| Compound | Case | Method | Remark | Result |
|---|---|---|---|---|
| amorphous Si2N2O with 1.7 NH2, 3.4 OH and 3.4 NH per nm² | etch step (*NH)2(*O)Si(OH) + H2O(g) → (*NH)2Si(OH)2 + *OH (H2O breaking the Si-O back bond), at the Si that starts bonded to O at 1.62, O at 1.66, N at 1.70 and N at 1.73 Å, whose 1.66 Å bond breaks, 1.18 nm² cell | r2SCAN+rVV10 | its edge-sharing tetrahedra may be unusually reactive; one patch of a glass that a learned potential made; one site of one small amorphous model; the surface is metastable, as it has a lower form | zero-point vibrational energy (ZPVE) contribution to the reaction energy from isolated reactants to product 0.09 eV |
| otherwise clean adatom-terminated Ge(111)(2×2) | reaction Br* + H* → HBr(g) (recombinative desorption) at an adatom and the nearest rest atom (Ge-Br and Ge-H), surface cell area 1.66 nm² | r2SCAN+rVV10 | - | zero-point correction to ΔE$_{rxn}$, to the separated products -0.07 eV |
| amorphous ZnSnO3 | reaction Sn-O + H2 → Sn-H + H-O of one molecule with one Sn-O bond, at one 2.18 Å bond picked as typical, with the attacked Sn bonded to 6 O, and the leaving O to 1 Zn and 2 Sn at angles of 96° and 118° to the bond | r2SCAN+rVV10 | a learned potential made the glass; reducing the cations instead may be far more favourable; the molecule falls apart with no barrier | ΔE$_{ZPE}$ for the reaction (starting from the free gas and the empty glass) 0.27 eV |
| LaAlO$_{3}$ (amorphous) | reaction La-O + HBr → La-Br + H-O of one molecule with one La-O bond, one reaction site selected for a low transition state, bond length 2.79 Å, 6 O on the attacked La, 4 La on the leaving O, angles to that bond at O of 87°, 127° and 130° | r2SCAN+rVV10 | a learned potential made the glass; other bonds change too; the molecule falls apart with no barrier; the attacked bond doesn't fully break | ΔE$_{ZPE}$ for the reaction (starting from the free gas and the empty glass) 0.16 eV |
| F-terminated m-ZrO$_{2}$($\bar{1}$11) (18.0 F nm⁻²) | ligand transfer F* + TiCl4 → Cl* + TiFCl3, which hands Cl to a top Zr atom (originally bonded to 5 F and 3 O; already with 1 Cl in place of as many F), surface unit cell of 1.33 nm² | r2SCAN+rVV10 | the ligand ends on another atom; the starting surface has a lower form; the surface is metastable, as it has a lower form | zero-point energy correction to the reaction energy, from separated reactants to separated products 0.00 eV |
| pristine GaSb(110) | etch step *GaBr + HBr(g) → *GaBr-Br + H (on 1 Sb), where Br is shared with Ga (HBr splitting its H-Br bond; once the site has reacted with 1 HBr), 1.58 nm² supercell | r2SCAN+rVV10 | - | zero-point vibrational energy (ZPVE) contribution to the reaction energy from isolated reactants to product 0.03 eV |
| clean Cu$_{2}$O(111) surface | ligand transfer O* + SOCl2 → O-SOCl* + Cl*, which hands Cl to a top Cu atom (originally bonded to 1 O), surface unit cell of 1.24 nm² | r2SCAN+rVV10 | includes a rearrangement of the surface | change in zero-point energy from the separated reactants to the product 0.02 eV |
| unterminated a-Al$_{2}$O$_{3}$ slab | etch step *AlBr + HBr(g) → *AlBr-Br + H (on 1 Br) (HBr splitting its H-Br bond; once the site has reacted with 1 HBr), site Al initially bonded to O (1.71 Å), O (1.79 Å), O (1.82 Å) and Br (2.27 Å), 1.11 nm² cell | r2SCAN+rVV10 | one patch of a glass that a learned potential made; other bonds change too; the product isn't quite the equation's | zero-point vibrational energy (ZPVE) contribution to the reaction energy from isolated reactants to product 0.04 eV |
| clean InAs(110) surface | etch step *InBr2 + Br2(g) → *InBr2-Br + Br (on 1 As), where Br is shared with In (Br2 splitting its Br-Br bond; once the site has reacted with 2 Br2), surface unit cell of 1.57 nm² | r2SCAN+rVV10 | - | change in zero-point energy from the separated reactants to the product 0.01 eV |
| clean monoclinic HfO$_{2}$(001) surface | etch step *HfBr2 + HBr(g) → *HfBr2-Br + H (on 1 O), where Br is shared with Hf (HBr splitting its H-Br bond; once the site has reacted with 2 HBr), surface unit cell of 1.06 nm² | r2SCAN+rVV10 | other bonds change too; the product isn't quite the equation's; the surface is metastable, as it has a lower form | change in zero-point energy from the separated reactants to the product 0.15 eV |
| GeSe (amorphous) | reaction Ge-Se + H2O → Ge-OH + H-Se of one molecule with one Ge-Se bond, at a typical bond of length 2.37 Å, where the Ge under attack has 2 Se and 2 Ge neighbors and the departing Se has 2 Ge, at 107° to the bond | r2SCAN+rVV10 | a learned potential made the glass | ΔE$_{ZPE}$ for the reaction (starting from the free gas and the empty glass) 0.00 eV |
| fluorinated bixbyite In$_{2}$O$_{3}$(111) (F: 10.1 nm⁻²) | etch step *InF3 + *O + HF(g) + HF(g) → *InF3-F + *O-H + HF(g) (HF splitting its H-F bond over InF3 and O, with a second HF as the proton's relay), at a site with one In that starts bonded to O at 2.09, O at 2.17, O at 2.29, F at 2.11, F at 2.16 and F at 2.24 Å, 1.78 nm² cell | r2SCAN+rVV10 | a surface atom is also pulled from its site; the surface has many forms, and lower ones may exist | zero-point energy correction to the reaction energy from separated reactants to separated products 0.11 eV |
| hydroxylated rutile SnO2(110), with 4.7 terminal OH and 4.7 bridging OH per nm² | reaction O-H* + Sn(iPr)(NMe2)3 → O-Sn(iPr)(NMe2)2* + HNMe2 (first ligand exchange), 1.29 nm² cell | r2SCAN+rVV10 | other bonds change too; sensitive to the slab's thickness | zero-point energy correction to the reaction energy from the separated reactants to the separated products 0.03 eV |
| hydroxylated wurtzite ZnO(0001), with 5.6 bridging OH per nm² | reaction O-H* + O-InMe2* → (O)2InMe* + CH4 (later ligand exchange; following O-H* + InMe3 → O-InMe2* + CH4; the grafted In is bonded to one O and one OH of the surface), 1.08 nm² cell | r2SCAN+rVV10 | may be largely strain; the polar slab has an unscreened field | zero-point correction to ΔE$_{rxn}$, to the separated products -0.04 eV |
| dimerized Si(100)-(2×1) with one terminal Si-Cl bond per dimer atom | etch step ClF(g) → Cl (on the site's neighbour Si and a further Si) + F (on the site's own Si), with the surface's Si-Si parted, and Si-Cl formed (the first reaction of ClF near the Si-Si dimer bond of (*Si)2(*SiCl)SiCl), 1.18 nm² supercell | r2SCAN+rVV10 | a ligand bridges two atoms, which the equation doesn't show | zero-point vibrational energy (ZPVE) contribution to the reaction energy from isolated reactants to product 0.04 eV |
| amorphous Si$_{3}$N$_{4}$ functionalized with NH$_{2}$ (4.3/nm²) and NH (4.3/nm²) | etch step (*N)SiF3 + HCl(g) → *NH + SiClF3(g) (HCl breaking the last Si-N back bond; once the site has reacted with 2 HF), scission of the 1.68 Å bond at the Si with starting bonds Si-F 1.57, 1.58, 1.59 Å and Si-N 1.68 Å, in-plane cell area 1.16 nm² | r2SCAN+rVV10 | its edge-sharing tetrahedra may be unusually reactive; one patch of a glass that a learned potential made; one site of one small amorphous model; the reference surface relaxed to a lower form; the surface is metastable, as it has a lower form | zero-point energy correction to the reaction energy from separated reactants to separated products 0.11 eV |